Simulation summary

With r2SCAN+rVV10, we obtain for a surface Cu atom (bonded to 9 Cu, and to C of the adsorbate; level with the adsorbate-free surface's top heavy atom; one of 3 alike) beside reacted (3-dimethylaminopropyl)dimethylindium (split into C6H15InN (on Cu) and CH3 (on Cu)) on bare Cu(111) (coverage 1.14 per nm²) (remark: other products may be lower) a minimum Cu–Cu bond length of 2.51 angstrom, a longest Cu–Cu bond length of 2.55 angstrom and a distance from surface Cu to the bonded C atom of the adsorbate of 2.22 angstrom.